Calculated properties

GaLa3O6 [Cmc2_1]
functional: r²SCAN
strongest infrared line: 286 cm-1
strongest infrared line's intensity: 1195 km/mol
total infrared intensity: 8187 km/mol
highest polar longitudinal frequency: 644 cm-1